First-principles data

gas-phase electron-impact dissociative ionization C2HCl3 + e⁻ → CCl2CH⁺ (rearranged) + Cl + 2e⁻, parent molecule: trichloroethylene by CCSD(T)//ωB97X-D3(BJ) -> thermochemical threshold at 0 K 12.49 eV
amorphous Al2O3 with 7.2 OH per nm², reaction C3H9OSi* + H2 → C3H10OSi + H* at a full inhibitor layer of chlorotrimethylsilane (bound by SiMe3Cl + H* → SiC3H9* + HCl; 2.7 per nm²), 1.11 nm² cell, gas at 10 Pa by transition-state theory on ωB97M-V//r²SCAN+rVV10 (remark: r2SCAN+rVV10 missed its lab check on layers' densities and losses; one patch of a glass that a learned potential made; other bonds change too; the slab has a lower form) -> log10(r_net / s⁻¹) per site at 150 °C, competing reactions neglected -20.3, log10(r_net / s⁻¹) per site at 250 °C, competing reactions neglected -15.1, log10(r_net / s⁻¹) per site at 350 °C, competing reactions neglected -12.1, log10(r_net / s⁻¹) per site at 450 °C, competing reactions neglected -10.1
hydroxylated monoclinic HfO2(-111), with 2.3 terminal OH and 2.3 bridging OH per nm², band of the bend of OH bonded to two Hf (the highest in wavenumber of 5 such; one mode per cell) at the reacting site after the step O-H* + HfCl4 → O-HfCl3* + HCl, 1.3 nm² cell by rev-vdW-DF2 (remark: not checked against measurements; the product may have lower forms) -> absolute IR intensity A per cell (E-field perpendicular to the surface) 0.7 km/mol
the gas-phase dissociative ionization e⁻ + NiBr2 → NiBr + Br⁺ + 2 e⁻ by r²SCAN-D4//ωB97X-D3(BJ) (remark: not checked against measurements) -> thermochemical threshold at 0 K 15.53 eV
zincite (zinc monoxide), pair made of substitutional copper on the zinc site and substitutional fluorine on the oxygen site, lowest-energy structure taken separately for each charge by HSE (remark: not checked against measurements) -> minimum eigenvalue of the elastic dipole tensor P(q = +1), electron chemical potential at the VBM (positive for a defect that expands the host) 2.3 eV, elastic dipole tensor, middle principal component, q = +1, E_F at VBM, positive if the defect expands the lattice 6.2 eV, elastic dipole tensor, max. principal value (q = +1, E_F at VBM, > 0 for expansion) 7.3 eV
gas-phase dissociation SiF3(NEt2)⁻ → SiF2(NEt2) + F⁻ by ωB97M-V//ωB97X-D3(BJ) (remark: not checked against measurements; the ion is at best metastable; a dipole-bound anion wouldn't show in this basis) -> dissociation energy (T = 0 K) 2.87 eV
amorphous 1:1:2 indium-gallium-zinc oxide, In atom (bonded to 6 O; 3.99 Å from the defect) at an O vacancy holding two H (charge +2; as one H on metal and a hydroxyl; the missing O was bonded to 2 In and 2 Zn; nearest metals Zn at 1.8 Å, In at 2.1 Å, In at 2.4 Å, Zn at 3.0 Å and Ga at 3.4 Å) by r²SCAN (remark: such values missed their lab check, which had only other elements; a learned potential made the glass) -> nuclear quadrupole interaction constant C_Q(¹¹⁵In) 312 MHz, η_Q 0.41
GaN (wurtzite), Gd content 33.3% of cation sites, (0001) film, -2% biaxial strain, one Ga32Gd16N48 SQS by r²SCAN+rVV10 (remark: not checked against measurements) -> static relative permittivity ε_r normal to c at constant strain 11.97, static dielectric constant along c at fixed strain 13.83